{"compound": "product complex of the gas-phase ligand exchange Hf(N(CH3)2)4 + SiH2I2 → Hf(N(CH3)2)3I + SiH2IN(CH3)2", "system": "singlet", "method": "ωB97M-V//ωB97X-D3(BJ)", "remark": "not checked against measurements", "enthalpy relative to the separated reactants at 298 K [kJ mol⁻¹]": -151.7}
{"compound": "bare β-Si3N4(0001)", "system": "Zr atom (bonded to 3 N and C, and to 3 N of the surface) of intact adsorbed ZrCp(NMe2)3, coverage 0.67 per nm²", "method": "r2SCAN ΔSCF on r2SCAN+rVV10 geometries", "remark": "its lab check passed, but had no case like this; the surface is metastable, as it has a lower form; partly dissociated, with a bond stretched by over 18%; its calibration, in a metal, may not carry over; less sure, as electrons probably drifted into a level that the hole pulls down; less sure for a transition metal in a compound", "Zr 3d5/2 core ionization energy (relative to the vacuum level of the surface with no adsorbate, calibrated using one experimental peak) [eV]": 187.16}
{"compound": "near-interface regular Si–O bond, a-Al₂O₃ on a-SiO₂", "system": "0.4 Å into the amorphous Al2O3 from interface 1, total charge 0, reaction: Si-O + H2 → Si-H + H-O", "method": "DFT (r2SCAN)", "remark": "one path at one site in one model; not checked against measurements", "reaction energy ΔE_r (E_FS − E_IS) [eV]": 0.83}
{"compound": "cubic yttrium oxide", "space_group": "Ia3̄, no. 206", "system": "defect pair of a silicon substitutional on yttrium and a silicon substitutional on yttrium, charge +2, C1 symmetry, local vibrational mode: the 6th highest of 8, mainly a stretch of O-Si", "method": "DFT (r2SCAN)", "remark": "its lab check passed, but had no case like this", "harmonic frequency shift Δω of the defect with a ³⁰Si–³⁰Si pair relative to ²⁸Si–²⁸Si [cm⁻¹]": -7.4}
{"compound": "MoC", "space_group": "P-6m2", "system": "Na migration by the vacancy mechanism, on Mo's site, paired with a vacancy of Mo", "method": "DFT (r2SCAN)", "remark": "not checked against measurements; the host rearranges differently round the pair and the lone vacancy", "vacancy–solute binding energy, positive for attraction [eV]": 1.06}
{"compound": "missing nitrogen atom with 2 added fluorine atoms near the interface of SiO₂ with the polar faces of Al₀.₂₅Ga₀.₇₅N", "system": "1.3 Å into the Al0.25Ga0.75N from interface 1, the metal face, (0001), of Al0.25Ga0.75N against SiO2", "method": "TASK", "remark": "one site in one model; shallow levels aren't counted; includes a wider rearrangement of the stack; the defect moves or rebonds away from this site; its depth differs with its charge", "preferred charge state in the p-type limit (Fermi level at the Al₀.₂₅Ga₀.₇₅N VBM) [e]": 1, "q(E_F = E_CBM), Al₀.₂₅Ga₀.₇₅N [e]": -2}
{"compound": "h-boron nitride", "space_group": "P6₃/mmc, no. 194", "system": "defect pair of nitrogen on the boron site and a silicon substitutional on boron, at the measured lattice, charge +1, atom: N with 3 N at 1.46 to 1.49 Å, part of the defect", "method": "DFT (r2SCAN)", "ground-state q_Bader(N) [e]": 0.02, "Bader charge difference Δq of N (defective minus pristine crystal) [e]": 2.24}
{"compound": "amorphous mixed oxide of indium, gallium and zinc in the atomic proportions 2:1:2", "system": "O atom (bonded to 1 In, 1 Ga and 2 Zn; 3.87 Å from the defect) at interstitial H (charge +1; as a hydroxyl; nearest metals Zn at 2.5 Å, Ga at 2.5 Å, Zn at 2.5 Å, In at 2.7 Å and In at 2.7 Å)", "method": "DFT (r2SCAN)", "remark": "not checked against measurements; a learned potential made the glass; includes a lasting rearrangement of the glass; without the cell's charged background, about 0.2 eV higher per unit of positive charge; with the core hole its sign may differ", "initial-state O 1s core-level shift (CLS) from the mean O binding energy in the defect-free film [eV]": 0.31, "change in the atom's initial-state O 1s binding energy on introducing the defect [eV]": -0.18}
{"compound": "4H-silicon carbide", "space_group": "P6₃mc, no. 186", "system": "defect pair of a beryllium substitutional on silicon and oxygen in an interstitial position, 4H polytype, charge -1, spin 1/2, on the quasi-cubic site of Si, about Cs symmetry, nucleus: Be with 1 O at 1.78 Å and 3 C at 1.82 to 1.92 Å, part of the defect, 2.47 Å from the atom with the most spin", "method": "r2SCAN on HSE06 geometries", "A_iso(⁹Be) [MHz]": -1.02, "⁹Be dipolar HFC constant A_dip (A∥ = A_iso + 2A_dip) [MHz]": -0.62, "quadrupole interaction constant eQV_zz/h for ⁹Be [MHz]": 1.35, "Voronoi spin population of the atom [electrons]": 0.004}
{"compound": "hydroxylated wurtzite ZnO(0001) (5.6 bridging OH/nm²)", "system": "surface Zn atom (bonded to 4 O; 1.1 Å below the adsorbate-free surface's top heavy atom; one of 3 alike) beside reacted AlCl3 (split into AlCl2 (on O and Zn) and Cl (on Zn)), coverage 0.92 per nm²", "method": "r2SCAN ΔSCF on r2SCAN+rVV10 geometries", "remark": "its lab check passed, but had no case like this; the slab has an unscreened polarization field; the slab's own field lowers the top's lines by roughly 0.2 eV against the substrate's; other products may be lower", "Zn 2p3/2 core-level shift with respect to the substrate line [eV]": 0.46, "Zn 2p3/2 XPS shift due to initial-state effects, measured from the substrate's own peak [eV]": 0.16}
{"compound": "S diffusion along the Σ13 (431)[-111] symmetric tilt grain boundary in fcc Cu", "method": "DFT-PBEsol", "remark": "the same calculation in r2SCAN missed its lab check", "Q = E_f + E_m along [25̄7] (E_f = 0 if no defect must form) [eV]": 1.40}
{"compound": "single W adatom at a close-packed step on the Ta(110) surface", "method": "r2SCAN+rVV10", "remark": "the program warned about an electronic state; the slab's magnetism may be an artefact", "E(step foot) − E(terrace) [eV]": -1.315}
{"compound": "(101) surface of α-cristobalite SiO₂ with 4.9 Q³ silanols per nm²", "system": "reaction O-SiMe(OMe)2* + H2O → O-SiMe(OH)(OMe)* + MeOH (co-reactant's ligand exchange; following O-H* + SiMe(OMe)3 → O-SiMe(OMe)2* + MeOH; the grafted Si is bonded to one O of the surface), 1.63 nm² cell", "method": "HSE06-D3(BJ)//r2SCAN+rVV10 with a CCSD(T) cluster correction", "remark": "not checked against measurements", "E(pre-reaction complex) − E(surface) − E(gas-phase reactant) [eV]": -0.69, "reaction energy after byproduct desorption, relative to the separated reactants [eV]": 0.13, "energy of the adsorbed products relative to the separated reactants, prior to desorption [eV]": -0.67, "energy required to desorb the gaseous product [eV]": 0.79}
{"compound": "CuAu-type In₀.₅Ga₀.₅As", "system": "defect pair of a sulfur substitutional on arsenic and hydrogen in an interstitial position, an ordered alloy, in its lowest form at each charge", "method": "DD-r2SCAN", "remark": "not checked against measurements", "relaxation volume of the defect with charge 0 [Å3]": 4.7, "rate of change of formation energy with (001) in-plane biaxial tensile strain at charge 0 [meV/%]": -37, "formation energy change per unit tensile strain under uniaxial stress along [100] (tetragonal axes), lowest value over orientations, q = 0 [meV/%]": -41, "max ∂E_form/∂ε for uniaxial stress along tetragonal [100], tension positive, maximum taken over orientations, charge state q = 0 [meV/%]": 4}
{"compound": "dissociation of aqueous [Al(C₁₀H₁₃N₂O₈)(H₂O)] into [Al(C₁₀H₁₂N₂O₈)]⁻, H⁺ and H₂O", "system": "ligand, in any protonation state: ethylenediaminetetraacetate", "method": "LC-ωPBE-D3(BJ)/SMD//B3LYP-D4 with no outer waters and a literature proton hydration energy", "remark": "the same calculation in ωB97M-V/SMD missed its lab check; the method's mean absolute error on like measurements is 4.1 log units", "acid dissociation exponent at 25 °C": -3.1}
{"compound": "Si₂Cl₆ adsorbed on a silicon-terminated CoSi₂(111) slab precovered with 8.1 chlorine atoms per nm²", "system": "1.12 nm² cell", "method": "RPBE//rev-vdW-DF2", "remark": "the same calculation in rev-vdW-DF2 missed its lab check on clean surfaces; the surface itself rearranges", "adsorption energy E_ads (negative = bound) [eV]": 0.16, "change in adsorption energy relative to the clean surface (positive = weaker binding) [eV]": -0.21}
{"compound": "2H-MoSe₂:O (P63/mmc, 6.25% Se-site substitution, [O] = 2.0×10²¹ cm⁻³)", "system": "bulk layered crystal, periodic array of neutral dopants, at the undoped r2SCAN+rVV10 lattice, no spin-orbit coupling", "method": "LAK on r2SCAN+rVV10 geometries", "remark": "not checked against measurements", "ΔE on doping of the lowest split VBM level [eV]": -0.632, "spectral weight w of the lowest-lying state split from the VB edge [%]": 11, "energy of the second-lowest VBM-derived level in the doped crystal relative to the undoped VBM [eV]": 0.164, "Bloch spectral weight of the second level of the split VBM in order of increasing energy [%]": 83}
{"compound": "one He atom on free-standing graphene with a trivacancy", "method": "r2SCAN+rVV10", "remark": "r2SCAN+rVV10 missed its lab check on the few such cases measured", "energy at the translocation transition state relative to the isolated gas species and membrane [eV]": 1.36, "E_ad at the equilibrium physisorption distance (negative means bound) [eV]": -0.016}
{"compound": "wurtzite beryllium oxide", "system": "defect pair of an oxygen vacancy and hydrogen in an interstitial position, charge -3, C1 symmetry, local vibrational mode: the 2nd highest of 3, mainly a stretch of Be-H", "method": "DFT (r2SCAN)", "remark": "less sure, as it changed much in a smaller cell", "H→D isotope shift of the defect's harmonic vibrational frequency [cm⁻¹]": -470.6, "ν(H)/ν(D) (harmonic, H → D at the defect)": 1.376}
{"compound": "pristine (100)-oriented Si₀.₅Ge₀.₅ surface with p(2×2)-ordered asymmetric dimers", "system": "one impact of a neutral 15 eV Ar atom, incident along the normal, aimed at a point 0.1 Å from the middle of the widest gap between the top atoms, on a line that passes 0.51 Å from Ge 2.9 Å below the top and 1.52 Å from Ge 4.3 Å below the top, slab at 0 K, depths below the host's highest atom, negative above it", "method": "r2SCAN molecular dynamics", "remark": "one trajectory, not a mean", "depth coordinate of the projectile at time 48.7 fs [angstrom]": 1.28, "depth coordinate of the projectile at time 63.6 fs [angstrom]": 1.41, "depth coordinate of the projectile at time 91.8 fs [angstrom]": 1.04, "depth coordinate of the projectile at time 121.5 fs [angstrom]": 0.13, "depth coordinate of the projectile at time 161 fs [angstrom]": -1.58, "depth coordinate of the projectile at time 186.6 fs [angstrom]": -2.75}
{"compound": "alpha-gallium nitride", "system": "defect pair of an arsenic substitutional on nitrogen and a fluorine substitutional on nitrogen, charge +1, spin 1/2, about C1 symmetry, nucleus: F with 3 Ga at 1.99 to 2.29 Å, part of the defect, 2.54 Å from the atom with the most spin", "method": "r2SCAN on HSE06 geometries", "remark": "this charge is never the stable one", "Voronoi spin population of the atom [electrons]": 0.096}
{"compound": "TaN (tantalum nitride)", "space_group": "P6̄2m, no. 189", "system": "diffusion of interstitial iron", "method": "DFT (r2SCAN)", "iron Bader net charge in the minimum-energy state [e]": -0.36, "local magnetic moment on Fe in the most stable configuration [Bohr magnetons]": 0, "defect relaxation volume in the ground state [Å3]": 12.8, "shortest Fe-N distance in the lowest-energy state [angstrom]": 1.93, "shortest Fe-Ta distance in the lowest-energy state [angstrom]": 2.11}
{"compound": "reaction Al(CH3CH(CH2)CH3)I2* → Al(CH3CH(CH2)CH3)I* + I* on Al/Cu-terminated η2-CuAl(001) (axes b < c < a)", "method": "RPBE//rev-vdW-DF2", "remark": "no saddle was found on the path", "proposed-path barrier height above the adsorbed initial state [eV]": 0.27, "apparent barrier along the proposed path, referenced to the gas-phase reactant [eV]": -0.88}
{"compound": "initially bare GaAs(110), after adsorbing 2.2 HBr per nm²", "system": "1.35 nm² cell", "method": "r2SCAN+rVV10", "remark": "this method missed its lab check on level shifts", "HOMO level of the slab's upper half relative to vacuum [eV]": -5.80, "conduction band minimum of the slab's upper half relative to vacuum [eV]": -4.40}
{"compound": "Al₃Ni₂", "space_group": "P3̄m1, no. 164", "system": "vacancy-mediated migration of sodium, on Ni's site, paired with a vacancy of Ni", "method": "RPBE on r2SCAN geometries", "remark": "the same calculation in r2SCAN missed its lab check; an upper bound", "activation energy of diffusion at a fixed vacancy concentration [eV]": 1.09}
{"compound": "Si(CH₃)₃ + CH₃Cl abstraction channel of the gas-phase SiCl(CH₃)₃ + CH₃ reaction", "method": "transition-state theory with Eckart tunneling on r2SCAN-D4//ωB97X-D3(BJ)", "base-10 logarithm of the limiting high-pressure rate constant k_∞ in cm³ molecule⁻¹ s⁻¹ at 100 °C": -33.1, "base-10 logarithm of the limiting high-pressure rate constant k_∞ in cm³ molecule⁻¹ s⁻¹ at 200 °C": -28.8, "base-10 logarithm of the limiting high-pressure rate constant k_∞ in cm³ molecule⁻¹ s⁻¹ at 300 °C": -25.9, "base-10 logarithm of the limiting high-pressure rate constant k_∞ in cm³ molecule⁻¹ s⁻¹ at 400 °C": -24.0}
{"compound": "m-HfO₂(001)/a-SiO₂ heterostructure", "system": "Si atom (bonded to 1 H at 1.46 Å and 3 O at 1.60 to 1.66 Å; bonded to the added H; 1.4 Å into the amorphous SiO2 from the interface) at interstitial H (charge -1; 1.5 Å into the amorphous SiO2 from the interface) in a stack", "method": "PBEsol ΔSCF on HSE06 geometries", "remark": "atoms' shifts narrowly missed their lab check; one small model of the interface; atoms move off their sites; the frozen core made Si's shifts 12% too large in test molecules", "Si 2p core-level shift (CLS) referenced to the same atom in the defect-free cell [eV]": -0.90, "initial-state Si 2p binding energy shift relative to the same atom in the defect-free structure [eV]": -0.95, "core-hole screening contribution to the Si 2p shift with respect to the same atom in the absence of the defect [eV]": 0.05}
{"compound": "amorphous mixed oxide of indium, gallium and zinc in the atomic proportions 3:2:1", "system": "In atom (bonded to 6 O; to 7 O without the defect; 3.73 Å from the defect) at an O vacancy holding one H (charge -1; as H on metal; the missing O was bonded to 1 In, 2 Ga and 1 Zn; nearest metals Ga at 1.8 Å, Ga at 2.2 Å, In at 2.5 Å, Ga at 3.0 Å and Zn at 3.2 Å)", "method": "HSE06 on r2SCAN geometries", "remark": "such values missed their lab check, which had only other elements; a learned potential made the glass; it may ionize in a larger cell; metals trap two of the electrons, and in HSE06 such forms are almost never as stable as charge +1; includes a lasting rearrangement of the glass", "¹¹⁵In quadrupolar coupling constant C_Q [MHz]": 174}
{"compound": "amorphous In-Ga oxide (In:Ga = 1:5)", "system": "O vacancy with one H 3.0 Å away (charge 0; as H on metal; the missing O was bonded to 3 Ga; the metals nearest to the vacant site are Ga at 1.6 Å, Ga at 1.8 Å, Ga at 2.2 Å, Ga at 3.5 Å and Ga at 3.5 Å)", "method": "hybrid DFT (HSE06)", "remark": "not checked against measurements; a learned potential made the glass", "energy measured from the midpoint of the two neighbouring charge states' energies (never thermodynamically stable if positive) [eV]": 0.90}
{"compound": "normal spinel magnesium aluminate", "system": "platinum substitutional on magnesium", "method": "r2SCAN with HSE06 band edges", "remark": "spin-orbit coupling matters here, and is left out; less sure for a partly filled d or f shell; the host's gap may be too narrow", "trap level E_t − E_v (+/2+) [eV]": 1.20, "trap depth E_c − E_t (+/2+) [eV]": 5.98, "trap level E_t − E_v (0/+) [eV]": 3.11, "trap depth E_c − E_t (0/+) [eV]": 4.07, "trap level E_t − E_v (−/0) [eV]": 4.55, "trap depth E_c − E_t (−/0) [eV]": 2.63}
{"compound": "pristine (010) surface of β-Ga₂O₃", "system": "ordered monolayer of the alcohol C12H26O (R-OH → RO* + H*, R = dodecyl, H* on a surface anion), 4.37 molecules per nm², 3 per cell", "method": "BEEF-vdW on rev-vdW-DF2 geometries", "remark": "this kind of calculation missed its lab check; such changes were mostly too negative", "ΔWF upon coating (vacuum-level offset, band bending not included) [eV]": -1.75}
{"compound": "clean (100) surface of silicon with p(2×2) ordering of buckled dimers", "system": "C atom (bonded to 2 H, N and C; C-N 1.46 Å, C-C 1.53 Å; one of 2 alike) of intact adsorbed Hf(NEtMe)4, coverage 0.42 per nm²", "method": "r2SCAN ΔSCF on r2SCAN+rVV10 geometries", "remark": "not checked against measurements", "ΔBE(C 1s) vs. gas-phase TEMAHf (reference C bonded to 2 H, N and C) [eV]": -0.23, "initial-state contribution to the C 1s core-level shift relative to C bonded to 2 H, N and C in gaseous Hf(NEtMe)4 [eV]": 1.14, "C 1s final-state shift ΔE_fs, referenced to C bonded to 2 H, N and C in the free Hf(NEtMe)4 molecule [eV]": -1.37}